clean m-HfO₂(1̄11), reaction NH3 → NH2* + H* (dissociative adsorption), computational cell spanning 1.31 nm^2 by rev-vdW-DF2//r2SCAN+rVV10 (remark: not checked against measurements) -> reactant Ead (negative for exothermic adsorption) -1.32 eV, relative energy of the product (non-interacting reactants taken as zero) -0.66 eV, E_product − E_separated reactants at the lowest-energy site found -1.12 eV
fluorinated (1̄11) facet of m-ZrO₂ carrying 18.0 F per square nanometre, reaction Zr(PEt3)* + 4 F* → Zr vacancy + ZrF4(PEt3)(g) at a top Zr atom (originally bonded to 6 F; already out on the surface, 6.4 Å from its lattice site), reconstructed surface, 1.33 nm² cell by ωB97M-V//r2SCAN+rVV10 (remark: not checked against measurements; a state may be metastable; the surface has many rebuilt forms, and lower ones may exist; the surface is metastable, as it has a lower form) -> ΔE_des of the etch product 3.58 eV
titanium disilicide [Cmcm], dissolved La, Δμi ≤ 0 and vacancy E_f ≥ 0 as the only bounds on the rich limits, no limits from other compounds by RPBE on r2SCAN geometries (remark: the same calculation in r2SCAN missed its lab check) -> activation energy for Si-vacancy-mediated diffusion at equilibrium under Ti-rich conditions, referenced to the most stable site 0.07 eV, equilibrium activation energy Q for diffusion via Si vacancies in the Si-rich limit, measured from its lowest-energy site 2.82 eV
La:ZrO₂ in the antipolar Pbca phase, 12.5 cation% La, with compensating V_O on 3.12% of O sites, epitaxially strained to the (001) plane of the polar phase at 0% biaxial strain, in its own lowest-energy orientation, single Zr₂₈La₄O₆₂ SQS by DFT (r2SCAN) (remark: not checked against measurements) -> shortest pseudocubic lattice parameter 5.150 Å, intermediate pseudocubic lattice constant 5.194 Å, largest pseudocubic lattice parameter 5.296 Å
Al substituting for Ru at the Σ3 (112)[11̄0] symmetric tilt grain boundary in RuAl with the CsCl structure, substituting on the most open Ru site, one antisite atom per 0.87 nm² by DFT (r2SCAN) (remark: not checked against measurements; the host has moments that may be an artifact) -> impurity segregation energy with respect to a substitutional lattice site in bulk RuAl (negative if bound) -0.12 eV
clean (101̄0) surface of GaN, surface Ga atom (bonded to 3 N, and to 2 F of the adsorbate; level with the adsorbate-free surface's top heavy atom) beside intact adsorbed MoF6, adsorbate coverage of 1.01 per nm² by r2SCAN ΔSCF on r2SCAN+rVV10 geometries (remark: its lab check passed, but had no case like this) -> Ga 2p3/2 chemical shift referenced to the substrate's own Ga 2p3/2 line 1.25 eV, initial-state contribution to the substrate-referenced gallium 2p3/2 binding-energy shift 0.85 eV, final-state contribution to the Ga 2p3/2 core-level shift relative to the substrate peak 0.40 eV
Ni(CH2CHCH2)Cp adsorbed on Al-terminated Ni2Al3(10-11) by detailed balance with unit sticking on r2SCAN+rVV10//rev-vdW-DF2 (remark: the same calculation in rev-vdW-DF2 missed its lab check on binding energies) -> log10 of the desorption rate constant in s⁻¹ at 200 °C 4.1, log10 of the desorption rate constant in s⁻¹ at 300 °C 6.5, log10 of the desorption rate constant in s⁻¹ at 400 °C 8.0
amorphous WO3, reaction W-O + H2S → W-SH + H-O of one molecule with one W-O bond, at one 1.94 Å bond picked for a low transition state, with the attacked W bonded to 5 O, and the leaving O to 2 W at an angle of 105° to the bond by r2SCAN+rVV10 (remark: barely checked against measurements; a learned potential made the glass; other bonds change too; its cells are open ones, with large voids; probably about 0.2 eV too low, to judge by coupled cluster on molecules; the search is unsure in glasses with a metal; the attacked bond doesn't fully break) -> activation energy Ea from the lowest-energy pre-reaction state at the bond 0.71 eV
bare wurtzite ZnO(10-10), surface Zn atom (bonded to 3 O, and to N of the adsorbate; 0.1 Å below the adsorbate-free surface's top heavy atom; one of 2 alike) beside the adsorbed product of the step Sn(NMe2)4 → Sn(NMe2)3* + NMe2*, coverage 0.75 per nm² by r2SCAN+rVV10 (remark: the product may have lower forms) -> shortest Zn–O bond length 1.94 Å, max. Zn-O bond distance 2.03 Å, surface–adsorbate Zn–N bond length 2.08 Å
Zn–Te bond oxidation in Zn(OH)(H₂O)₂-TeH (ZnTe cluster model) by aqueous Br₂, stepwise oxidation mechanism, 3 additional explicit waters, etchant concentration 1 mol/L by LC-ωPBE-D3(BJ)/SMD//B3LYP-D4 (remark: this method missed its lab check; includes the metal's uptake of water; the metal may hold too few waters) -> Gibbs free energy of the reactant complex relative to the separated reactants at 25 °C 8.7 kJ/mol, ΔG_TS1 relative to the sum of the isolated reactants (Te–Br bond making, T = 25 °C) 12.6 kJ/mol, Gibbs energy of the first intermediate relative to the separated reactants, with the bond whole and no new group other than water on the metal, 25 °C -82.6 kJ/mol, relative free energy of the second intermediate (reference: separated reactants), bond not yet broken, oxidant already split, no new ligand apart from water on the metal, 25 °C -124.0 kJ/mol, Gibbs energy of the third intermediate relative to the separated reactants (with the bond whole and no new group other than water on the metal after the oxidant has split, 25 °C) -167.9 kJ/mol
In-Ga-Zn oxide (amorphous, 2:1:1 metal atomic ratio), O atom (bonded to 2 In and 2 Zn; 2.67 Å from the defect) at an O vacancy with one H 2.1 Å away (charge -1; as H on metal; the missing O was bonded to 2 Ga and 1 Zn; the metals nearest to the vacant site are Ga at 1.6 Å, Zn at 1.9 Å, Ga at 1.9 Å, Ga at 2.7 Å and Zn at 3.4 Å) by DFT (r2SCAN) (remark: such values missed their lab check; a learned potential made the glass; it may ionize in a larger cell; metals trap two of the electrons, and in HSE06 such forms are almost never as stable as charge +1) -> ¹⁷O NMR quadrupolar coupling parameter C_Q -3.40 MHz, asymmetry ηQ of the quadrupole coupling tensor 0.21
diamond-cubic germanium, substitutional copper impurity, at the measured lattice, charge -1, spin 1, about C3v symmetry, nucleus: Ge with 1 Cu at 2.35 Å and 3 Ge at 2.44 to 2.46 Å, 2.35 Å from the atom with the most spin, mean of 3 alike by r2SCAN on HSE06 geometries (remark: the ground state is unsure; probably depends on the cell's size; sensitive to the k-mesh; the isotropic part lacks core polarization) -> a_iso(⁷³Ge) -27.5 MHz, uniaxial part (A∥ − A_iso)/2 of the Ge-73 hyperfine tensor -4.10 MHz